First-principles data

the fcc Cu(111) / B20 CoSi(001) junction, listed from the bottom up, matched at 14:4 surface cells, strained by up to 0.5%, each crystal's close-packed rows turned from the last one's by 8° / r2SCAN + Landauer transport (remark: this method missed its lab check on sharp joins of pure metals; an idealized interface; sensitive to the cell, as the crystal has few channels) / spin-up specific resistance: 60.0 fΩ m² / RA of the spin-down channel alone: 120 fΩ m²
hydroxylated m-ZrO₂(1̄11) with 4.5 bridging OH/nm², reaction [C2H3O2]* + Ru(tmm)(CO)3 → [C2H3O2]Ru(tmm)(CO)2* + CO (Ru(tmm)(CO)3 = tricarbonyl(trimethylenemethane)ruthenium) at a full inhibitor layer of acetic acid (bound by AcOH + OH* → C2H3O2* + H2O; 4.5 per nm²), less one molecule per cell,, 1.33 nm² cell / rev-vdW-DF2//r2SCAN+rVV10 (remark: not checked against measurements; an unconfirmed saddle) / ETS relative to the separated reactants: 1.33 eV / activation barrier from the adsorbed state: 2.06 eV
heavily B-doped 4H-SiC (P6_3mc) with 2.78% substitution on the Si sublattice (1.3×10²¹ cm⁻³), periodic array of neutral dopants, site beside 4 C (hexagonal), at the undoped r2SCAN lattice, site symmetry 3m, no spin-orbit coupling / HSE06 on r2SCAN geometries (remark: not checked against measurements; another form is close in energy, and other methods may prefer it) / energy of the VBM above the Fermi level for the undoped host at the same hole concentration, assuming rigid bands: 0.204 eV / D(EF) for rigid bands of the pure host at matched hole density: 9.9e+21 per eV per cm³
amorphous In-Ga-Zn oxide (In:Ga:Zn = 2:3:1), O atom (bonded to 1 In and 2 Ga; 3.56 Å from the defect) at an O vacancy holding one H (charge -1; as H on metal; the missing O was bonded to 1 In and 2 Ga; nearest metals Ga at 2.0 Å, In at 2.1 Å, Ga at 2.2 Å, Ga at 2.6 Å and Ga at 3.4 Å) / HSE06 on r2SCAN geometries (remark: such values missed their lab check; a learned potential made the glass; it may ionize in a larger cell; metals trap two of the electrons, and in HSE06 such forms are almost never as stable as charge +1) / ¹⁷O quadrupole coupling constant (C_Q): 3.48 MHz
aqueous half-reaction [Fe(C2H3O2)(H2O)5]²⁺ + e⁻ ⇌ [Fe(C2H3O2)(H2O)5]⁺, ligand, in any protonation state: acetate / LC-ωPBE-D3(BJ)/SMD//B3LYP-D4 with no outer waters and a literature proton hydration energy (remark: the same calculation in ωB97M-V/SMD missed its lab check; the method's mean absolute error on like measurements is 0.44 V) / standard electrode potential relative to the standard hydrogen electrode (SHE): 1.43 V
alpha-Al2O3 [R-3c], Ge on Al's site next to a vacancy of O, charge -2, spin 1/2, about C1 symmetry, nucleus: O with 4 Al at 1.86 to 1.96 Å, 3.0 Å from the atom with the most spin / r2SCAN on HSE06 geometries (remark: in a test radical the isotropic part was over 25% off the all-electron value) / Fermi contact hyperfine coupling a_iso of ¹⁷O: -24.7 MHz / ¹⁷O axial hyperfine parameter b with A∥ = a + 2b: -2.50 MHz
gas-phase reaction e + BiF₃ → BiF₂ + F⁺ + 2e / CCSD(T)//ωB97X-D3(BJ) (remark: not checked against measurements) / thermochemical reaction threshold ΔE(0 K): 21.79 eV
gas-phase reaction Rh(MeCp)(C2H4)2 + NH3 → Rh(NH2)(C2H4)2 + MeCpH / r2SCAN-D4//PBE0-D3(BJ) (remark: not checked against measurements; the saddle lies below the separated products; the barrier from the reactants' complex may be much higher) / ΔH^‡ at 298 K for one step, referenced to isolated reactants: 137.7 kJ/mol
the reaction Mo(N(CH3)2)(NH2)* + H* → Mo(NH2)* + HN(CH3)2* on Mo/N-terminated β-Mo2N(001) / RPBE//rev-vdW-DF2 (remark: the saddle is only one stage's, and another may be higher; DFT didn't follow the whole path) / reaction barrier referenced to the separately adsorbed reactants: 1.55 eV
bare Ru(0001) surface versus a methylated amorphous SiO₂ surface used to model SiOCH, with 2.8 Si-CH₃ and 1.4 OH per nm², initial uptake of tricarbonyl(2,3-dimethylbutadiene)ruthenium after the inhibitor trimethoxy(propyl)silane (100 Pa; a layer with a one-molecule gap in each cell wherever it stays), precursor at 10 Pa / transition-state theory on optB88-vdW//r2SCAN+rVV10 (no better than guessing on published processes) (remark: r2SCAN+rVV10 missed its lab check on sticking probabilities; first steps on ideal surfaces, not a film's selectivity; one patch of a glass that a learned potential made; the slab may have a lower form; this approach missed its lab check on selectivity; uptake on Ru(0001) is rough; uptake on SiOCH may be too low) / lg of the substrate-to-substrate uptake rate ratio, Ru(0001) divided by SiOCH, T = 150 °C: 10.5
HCO* dissociation to CH* and O* on NiSi(010) with mixed Ni/Si termination (indexed with b < a < c) / harmonic transition-state theory on RPBE//rev-vdW-DF2 / 200 °C forward rate constant, log10(k/s⁻¹): 3.1 / 300 °C forward rate constant, log10(k/s⁻¹): 4.9 / 400 °C forward rate constant, log10(k/s⁻¹): 6.1 / 300 °C reverse rate constant per site at unit coverages, log10(k/s⁻¹): -5.0
bare W(110) surface, reaction WOCl4 → WOCl3* + Cl* at a full inhibitor layer of butanethiol (bound by BuSH → C4H9* + S* + ½ H2; 2.7 per nm²), less one molecule per cell,, 1.48 nm² cell / r2SCAN+rVV10 (remark: not checked against measurements; an unconfirmed saddle) / ETS relative to the separated reactants: -3.90 eV / activation barrier from the adsorbed state: 0.06 eV
Ga1 In1 O4 Zn1 [P2/m, no. 10], vacancy–Li complex (V_In–Li_Zn), with its cations ordered, on the In site with 6 O neighbours at a mean 2.19 Å, net spin 3 μB at charge +1 and 2 μB at charge 0 / DD-r2SCAN (remark: the same atoms are lower as another defect; from an extrapolated curve; such barriers missed their lab check, and real ones can be far lower) / classical barrier for electron capture at charge state +1 (configuration-coordinate diagram): 0.46 eV / Eb (Marcus), electron capture, q = +1: 0.61 eV / classical activation energy for hole capture at charge 0, from the CC diagram: 0.00 eV / non-radiative hole-capture barrier by Marcus theory, starting from charge state 0: 0.01 eV
the reaction Ru(MeCp)2(g) + 5 H2(g) → Ru(s) + 6 C2H4(g) / ωB97M(2) with measured sublimation enthalpies (remark: the same calculation in ωB97M-V missed its lab check) / reaction enthalpy at 298 K: 2.16 eV
capture of a free electron by vapor-phase Ir(C₂H₄)₂ with dissociation to Ir(C₂H₄)⁻ + C₂H₄ / PBE0-D3(BJ)//ωB97X-D3(BJ) (remark: not checked against measurements; a ground state's spin is unsure) / thermochemical reaction threshold ΔE(0 K): 1.72 eV
SiO₂/Si(001) interface (model 2), Si dangling bond (backed by three Si, a centre of the Pb family) near the interface, 1.3 Å into the Si from interface 2 / DFT (r2SCAN) (remark: one site in one model; the same calculation in HSE06 failed its lab check) / thermodynamic transition level ε(0/-1) relative to the Si valence band maximum: 0.49 eV